At the r²SCAN level, BeSiSe3 (Cc, monoclinic) shows a net moment of 0.00 μB/atom.
According to r²SCAN, indium(II) sulfide (R-3m, rhombohedral) has a net moment of 0.00 μB/atom.
At the r²SCAN level, Ra6IrPt2 (C2/m) shows a net moment of 0.00 μB/atom.
According to r²SCAN, HfSe (P-6m2, hexagonal) has a net moment of 0.00 μB/atom.
According to HSE06+D3, Al8C5S2 (R-3m, rhombohedral) has a net moment of 0.00 μB/atom.
According to r²SCAN, Ca4ZrN3 (P21/m, monoclinic) has a net moment of 0.05 μB/atom.
At the r²SCAN level, Ti4SiN3 (P-3m1, trigonal) shows a net moment of 0.00 μB/atom.
According to HSE06+D3, Bi2GeTe4 (R-3m) has a net moment of 0.00 μB/atom.
At the r²SCAN level, InGa3BiSb3 (R3m, rhombohedral) shows a net moment of 0.00 μB/atom.
According to r2SCAN+rVV10, LaYIn2Bi4 (Pm) has a net moment of 0.00 μB/atom.
According to PBE0, KrF2 (I4/mmm) has a net moment of 0.00 μB/atom.
At the r²SCAN level, Zr2Ir (I4/mcm, tetragonal) shows a net moment of 0.00 μB/atom.
According to r²SCAN, ZrHgCd2 (P4/mmm) has a net moment of 0.00 μB/atom.
At the vdW-DF-cx level, Re2PS4I2 (P-1, triclinic) shows a net moment of 0.00 μB/atom.
According to r2SCANh, Zr3TaO3NS4 (P21, monoclinic) has a net moment of 0.00 μB/atom.
At the r²SCAN level, Zn3InAlO6 (R3m) shows a net moment of 0.00 μB/atom.